First-principles data

* YbMg2N2 (P-3m1): HSE06 hybrid DFT calculated energy band gap 1.0 eV
* Lu3RuC (P4/mmm): r2SCAN meta-GGA cell volume per atom 19 Å3/atom
* Y2C3I (C2/m), no spin: r²SCAN+rVV10 cell volume per atom 23 Å3/atom
* Co2NiBe3 (P-3m1), interstitial hydrogen (H_{i}): r2SCAN meta-GGA binding energy of a single interstitial H atom -0.28 eV, relaxation volume of one H interstitial 2.5 Å^3, total magnetic moment of the cell with one extra H atom relative to the pristine cell 0.09 μB
* CoAlO3 (R-3): r²SCAN+U elastic shear modulus 161 GPa, modulus of elasticity 401 GPa
* In7Ga16ReN24 (Pm): HSE06 hybrid DFT (remark: the magnetic order is undecided) total magnetic moment per atom 0.0 μB per atom
* MgFe6Ge6 (20-21) surface (P6/mmm): r2SCAN meta-GGA specific surface energy 1.4 J m⁻²
* Y6Cu16Zn7 (Fm-3m): r2SCAN meta-GGA cell volume per atom 16 Å3/atom
* Rb5Ti12N18 (P2/m): r2SCAN meta-GGA total magnetic moment per atom 0.0 μB per atom
* NaAgBeSiS4 (I-4), substitutional phosphorus on the sulfur site (P_{S}): the study of a defect (r²SCAN, along one configuration coordinate) acceptor emission bandwidth at RT 0.45 eV, defect electron-phonon coupling strength (Huang-Rhys S) 15.1
* LaTh2Ru3 (Pmmn): r2SCAN meta-GGA enthalpy of formation -0.4 eV per atom
* RbAgZrTe2S (11-1) surface (P21/m): r2SCAN meta-GGA specific surface energy 0.3 J m⁻²
* CsBa4Ge3 (102) surface (I4/mcm): r²SCAN+rVV10 specific surface energy 0.5 J m⁻²
* corundum-type titanium sesquioxide: r2SCAN meta-GGA elastic shear modulus 96 GPa, modulus of elasticity 254 GPa; vs lab value: shear modulus = 94.5 GPa
* Ni2Tl2Ga (0001) surface (P-3m1), spin polarisation off: r2SCAN meta-GGA electron work function 4.2 eV
* Hf7ZrO16 (I-4m2): r2SCAN meta-GGA enthalpy of formation -3.7 eV per atom
* Zn24S23 (010) surface (Cm): r2SCAN meta-GGA specific surface energy 0.5 J m⁻²
* ZnBeGe2N4 (110) surface (I-4): r2SCAN meta-GGA specific surface energy 2.1 J m⁻²
* Mg3Hg2Be5F20 (Fddd): r2SCAN meta-GGA cell volume per atom 11 Å3/atom
* Sc3ZrGaSi2Te (Cmcm): r2SCAN meta-GGA enthalpy of formation -1.0 eV per atom
* BeHfN2 (P3m1): DFT (PBEsol) calculated density 8.73 g/cm3, formation energy ΔEcp relative to the most competing phases 147 meV atom⁻¹
* HfIr5Ga2 (I4/mmm), (001) surface, sites: 2: the study of adsorption in the RPA (on RPBE's orbitals and structures) RPA energy of atop CO relative to its most stable non-atop site -0.38 eV
* RbCa2Th2Ti4VO16 (P21/c): r2SCAN meta-GGA cell volume per atom 13 Å3/atom
* Sr4GeTe2 (I-42d): r²SCAN+rVV10 cell volume per atom 34 Å3/atom